formula, symmetry, system, observed, theory, result
B20 RuGe, "P2₁3, cubic", +1.5% uniaxial strain along [001], -, r2SCAN, ρ 10.03 g/cm3; average nearest-neighbor distance ⟨d_NN⟩ 2.453 Å; minimum first-shell distance around Ru 2.453 Å; longest center-to-vertex distance in the Ru coordination polyhedron 2.985 Å; mean transverse strain ε_trans -0.541 %
Zr2GeAs3, P-4m2, -, -, r2SCAN, ρ 6.970 g/cm3; average nearest-neighbor distance ⟨d_NN⟩ 2.738 Å; cell parameter a 3.716 Å; lattice constant c 8.277 Å; mean Zr-site bond distance (CN = 9) 2.849 Å
cubic Pt₇Y, "Fm3̄m, cubic", -, -, r2SCAN, ρ 18.60 g/cm3; average nearest-neighbor distance ⟨d_NN⟩ 2.842 Å; cell parameter a 8.039 Å; mean Y-site bond distance (CN = 12) 2.842 Å
orthorhombic CuMnCe₂Si₄, "Amm2, orthorhombic", -, -, PBEsol, ρ 6.260 g/cm3; average nearest-neighbor distance ⟨d_NN⟩ 2.490 Å; cell parameter a 4.034 Å; lattice parameter b 4.037 Å; lattice constant c 16.65 Å; mean first-shell distance at the Ce site 3.111 Å
monoclinic ordered In₀.₆Al₀.₄Sb, "C2/m, monoclinic", -, -, r2SCAN, ρ 6.351 g/cm3; average nearest-neighbor distance ⟨d_NN⟩ 2.911 Å; cell parameter a 13.92 Å; lattice parameter b 4.183 Å; lattice constant c 10.45 Å; lattice angle β of the conventional cell 120.0 deg
Co4LiIn3, P4/mmm, -, -, r2SCAN, ρ 8.508 g/cm3; average nearest-neighbor distance ⟨d_NN⟩ 2.570 Å; cell parameter a 3.125 Å; lattice constant c 11.74 Å; mean Li-site bond distance (CN = 8) 2.487 Å
RbInTe, Cmcm, -, -, r2SCAN, ρ 4.568 g/cm3; average nearest-neighbor distance ⟨d_NN⟩ 3.197 Å; cell parameter a 4.501 Å; lattice parameter b 19.27 Å; lattice constant c 5.497 Å; mean Rb-site bond distance (CN = 8) 3.763 Å
elpasolite YNaCs₂Br₆, -, -0.8% biaxial strain in the (001) plane, YNaCs2Br6 (Fm-3m): density 3.9 g/cm³ (Ce-doped), PBEsol, ρ 4.080 g/cm3; average nearest-neighbor distance ⟨d_NN⟩ 2.992 Å; minimum first-shell distance around Cs 3.936 Å; longest center-to-vertex distance in the Cs coordination polyhedron 3.959 Å; lattice strain Δd/d_0 of the (001) planes 0.354 %
orthorhombic Hf₂FeSi₂, "Immm, orthorhombic", -, -, r2SCAN, ρ 10.16 g/cm3; average nearest-neighbor distance ⟨d_NN⟩ 2.459 Å; cell parameter a 3.702 Å; lattice parameter b 5.106 Å; lattice constant c 8.105 Å; mean Hf-site bond distance (CN = 15) 2.998 Å
monoclinic Au₃Cu₃Pd₂, "P2/m, monoclinic", -, -, r2SCAN, ρ 13.90 g/cm3; average nearest-neighbor distance ⟨d_NN⟩ 2.673 Å; cell parameter a 4.643 Å; lattice parameter b 2.832 Å; lattice constant c 9.131 Å; lattice angle β of the conventional cell 98.30 deg
orthorhombic NiPdMn₄, "Amm2, orthorhombic", -, -, r2SCAN, ρ 9.522 g/cm3; average nearest-neighbor distance ⟨d_NN⟩ 2.424 Å; cell parameter a 3.961 Å; lattice parameter b 2.545 Å; lattice constant c 13.31 Å; mean Mn-site bond distance (CN = 12) 2.490 Å
tetragonal Ga₄NiLa₂Ge₂, "I4/mmm, tetragonal", -, -, r2SCAN, ρ 6.849 g/cm3; average nearest-neighbor distance ⟨d_NN⟩ 2.714 Å; cell parameter a 4.335 Å; lattice constant c 19.62 Å; mean Ga-site bond distance (CN = 11) 2.886 Å